DFT results

With optB88-vdW, we obtain for orthorhombic LaRu2GeN [#63] a DOS within ~0.4 eV of EF of 0.526 states/eV per atom.

With r²SCAN, we obtain for the neutral Pd vacancy (12-fold site) in hexagonal CaPd3Ge2 [#194] (simulation box of 36 atoms) a DOS within ~0.4 eV of EF of 0.428 states/eV per atom.

With HISS, we obtain for tetragonal NiSb2O6(100) surface [#136] (slab thickness = 7.0 Å) (remark: doubtful: it includes the strain energy of another functional's geometry) an E_surf of 1.54 J/m².

Calculations on the (101) surface of Ir5Rh4Co [P4/mmm] (10.6 Å film) with PET-OMat-S (machine-learned potential) yield an E_surf of 2.53 J/m².

With r²SCAN, we obtain for the neutral Bi vacancy in orthorhombic Cs2LiBi [#63] (32-site supercell, all Δμ = 0 relative to the elemental phases) an E_f of 3.29 eV.

With SevenNet-0 (machine-learned potential), we obtain for neutral interstitial Pd in tetragonal NaPdTl2F6 [#139] (30-site supercell, all Δμ = 0 relative to the elemental phases) (remark: doubtful) an E_f of 1.06 eV.

With LC-ωPBE, we obtain for triclinic NbVO5 [#2] (remark: doubtful: it includes the strain energy of another functional's geometry) a Nb2O5–V2O5 mixing energy (C2/m endmembers as reference) of 42.52 meV per atom.

Calculations on a neutral Ca vacancy in CaAg2 [Imma] (24-atom cell) with r²SCAN yield a DOS within ~0.4 eV of EF of 0.350 states/eV per atom.

Calculations on the (001) surface of CaRhP [P213] (9.2 Å film) with HSE yield a calculated VBM–CBM gap of 0.00 eV.

With r²SCAN, we obtain for tetragonal Y2ScGe2(100) surface [#127] (slab thickness = 7.3 Å) a DOS within ~0.2 eV of EF of 1.180 states/eV per atom.

Calculations on neutral interstitial O in rhombohedral LiLa2FeO6 [#148] (simulation box of 40 atoms) with GGA-PBEsol (remark: not the ground state) yield a calculated widest band gap in the vicinity of the Fermi level of 0.548 eV and a calculated energy gap between occupied and unoccupied states of 0.548 eV.

Calculations on the (11-20) surface of Ba2SeTe [R-3m] (4.8 Å film) with r²SCAN yield an E_vac − E_VBM of 4.50 eV.

Calculations on monoclinic Sc2CrC2(001) surface [#12] (slab thickness = 22.0 Å) with HSE03 (remark: doubtful: it includes the strain energy of another functional's geometry) yield an E_surf of 2.13 J/m².

Calculations on a sheet of trigonal Ac2SiBr2 [#164] (1L) with r2SCAN+D3(BJ) yield an average nearest-neighbor distance ⟨dNN⟩ of 3.193 Å, a thickness excluding van der Waals radii of 7.130 Å and a unit-cell parameter a of 4.596 Å.

With rVV10, we obtain for an O-for-F substitution (site 3 of 4) in orthorhombic CrF5 [#57] (on 1 of 20 sublattice sites) a total magnetic moment per cell of 3 μ_B and a largest single-site spin moment (m_max) of 0.815 μ_B.

Calculations on orthorhombic Ti2ZnO(001) surface [#63] (slab thickness = 4.1 Å) with HSE yield a DOS within ~0.2 eV of EF of 0.657 states/eV per atom.